Task: estimate the DFT-LDA result for a neutral As vacancy in CuAu-ordered AlGaAs2 (space group P-4m2) (32-atom cell) (remark: doubtful).
Answer: net spin magnetization integrated over the cell 0.000 μB and largest on-site spin moment 0.000 μB

Task: estimate the DFT (PBEsol) result for Hf substituting for Zr in Zr2CN (space group R-3m) (1 in 14).
Answer: ΔE<sub>sub</sub> -0.1 eV

Q: What does MACE-MPA-0 (machine-learned potential) give for monoclinic ordered Sb<sub>2</sub>Se<sub>1.5</sub>Te<sub>1.5</sub> (space group C2/m)?
A: The G<sub>H</sub> is 9.96 GPa and the polycrystalline Young's modulus (Hill) is 24.45 GPa.

Q: What does r2SCAN meta-GGA give for B substituting for C in K2PtC2 (space group P-3m1) (25% B)?
A: The unit cell dimension a is 5.229 Å, the lattice constant c is 5.259 Å, the ⟨d<sub>NN</sub>⟩ at the dopant site is 1.412 Å and the volumetric strain based on volume per atom is 4.866 %.